Formula	Space group	System	Theory	Remark	Result
rutile iridium oxide	-	Te<sub>Ir</sub>, 1-in-16 replacement	MACE-MPA-0 (machine-learned potential)	-	ΔE<sub>sub</sub> 0.18 eV
(100) Nb<sub>2</sub>Fe surface	I4/mmm	thickness t = 7.8 Å	r²SCAN+rVV10	doubtful: it includes the strain energy of another functional's geometry	surface energy σ 2.83 J m⁻²
Ba<sub>2</sub>LaTaO<sub>6</sub>	R-3	Ca<sub>La</sub>, 1-in-4 replacement	r2SCAN meta-GGA	-	a 6.113 Å; c 14.80 Å; avg. dopant–NN distance (6 neighbors) 2.324 Å; ΔV<sub>atom</sub>/V<sub>atom</sub> -1.415 %
Nb<sub>2</sub>PdAl<sub>3</sub>	P6<sub>3</sub>/mmc	-	MACE-MPA-0 (machine-learned potential)	without LO-TO splitting	ω<sub>max</sub>(Γ) 456 cm-1